First-principles data

crystal & symmetry & system & theory & remark & result & measured \\
\hline
Pd5Li & Cmmm, No. 65 & - & DFT (LDA) & - & density of electronic states g(E) within roughly 0.2 eV on either side of the Fermi level 1.182 states/eV per atom & - \\
rock salt AlP & Fm-3m, No. 225 & - & DFT (PBEsol) & - & ΔEf -0.37 eV atom⁻¹ & AlP (zinc blende, F-43m): formation enthalpy = -167 kJ/mol (298 K) \\
Hg6SeSTe4 & C2, No. 5 & - & DFT (PBEsol) & - & ΔEf -0.12 eV atom⁻¹ & - \\
SbB3P2As2 & P3m1, No. 156 & - & DFT (PBEsol) & - & density of electronic states g(E) within roughly 0.2 eV on either side of the Fermi level 0.127 states/eV per atom; Hill shear modulus 45.49 GPa; Young's modulus (Voigt–Reuss–Hill average) 117.5 GPa; C11 269.7 GPa; C12 63.36 GPa; C13 9.25 GPa & - \\
Zr4In3 & P6/mmm, No. 191 & - & DFT (PBEsol) & - & volume 21.5 Å³/atom & - \\
Zr2RuSi2 & Immm, No. 71 & +0.5% uniaxial strain along [001] & DFT (PBEsol) & - & volume 16.5 Å³/atom & - \\
HgSbAs & R3m & - & r²SCAN-L & - & density of electronic states g(E) within roughly 0.4 eV on either side of the Fermi level 0.285 states/eV per atom & - \\
BaSnF6 & R-3m, No. 166 & on the lattice of BaIrF6 & DFT (PBEsol) & without LO-TO splitting & highest optical phonon frequency at Γ 578 cm⁻¹ & - \\